SiO2(101) (α-cristobalite) terminated by 2.4 OH and 2.4 trimethylsilyloxy groups per nm², band of the Si-O stretch of OH bonded to Si (mixed with the motion of the slab's own bonds; 4 modes per cell), supercell cross-section 1.6 nm²
functional: rev-vdW-DF2
remark: such values missed their lab check in r2SCAN+rVV10; one of several forms of this termination
harmonic wavenumber (intensity-weighted mean): 930 cm-1

clean Si(111)-2×2 with adatoms, band of the bend of SiH bonded to four Si (2 modes per cell) at the reacting site after the step SiH4(g) → SiH3* + H* (at an adatom and the nearest rest atom (bare Si and bare Si)), supercell cross-section 1.5 nm²
functional: rev-vdW-DF2
remark: the product may have lower forms
harmonic wavenumber (intensity-weighted mean): 543 cm-1

NH2/NH-terminated β-Si3N4(0001) (6.0 NH2 nm⁻², 6.0 NH nm⁻²), band of the N-N stretch of NH2 bonded to N (mixed with the skeletal bend at Mo bonded to four F and two N; one mode per cell) at the reacting site after the step N-MoF5* + N2H4 → N-MoF4(NHNH2)* + HF (earlier: MoF6 binds at N-H and loses F as HF; one surface proton had also moved), supercell cross-section 1.5 nm²
functional: PBEsol
remark: such values missed their lab check in r2SCAN+rVV10; the product may have lower forms
harmonic wavenumber: 1215 cm-1

hydroxylated m-HfO2(-111) with 2.3 terminal and 2.3 bridging OH groups per nm², band of the bend of NH bonded to C and Hf (mixed with the bend of CH bonded to two C; C-C stretch of CH bonded to two C; the higher in wavenumber of 2 such; one mode per cell) at the reacting site after the step OH* + aniline → NHPh* + H2O, supercell cross-section 1.3 nm²
functional: rev-vdW-DF2
remark: such values missed their lab check in r2SCAN+rVV10; the product may have lower forms
harmonic wavenumber: 1181 cm-1